{"formula": "bare W(110) versus amorphous SiO2 with 4.1 OH per nm²", "case": "initial uptake of dichlorobis(cyclopentadienyl)hafnium after the inhibitor acetylacetone (enol) (100 Pa; a layer with a one-molecule gap in each cell wherever it stays), precursor at 10 Pa", "xc": "transition-state theory on rev-vdW-DF2//r²SCAN+rVV10 (no better than guessing on published processes)", "remark": "this method missed its lab check on sticking probabilities; first steps on ideal surfaces, not a film's selectivity; one patch of a glass that a learned potential made; the reference surface relaxed to a lower form; the slab has a lower form; this approach missed its lab check on selectivity; uptake on SiO2 may be too low; uptake on W(110) may be too high", "base-10 logarithm of the uptake rate on W(110) relative to SiO2 at 150 °C": 3.9}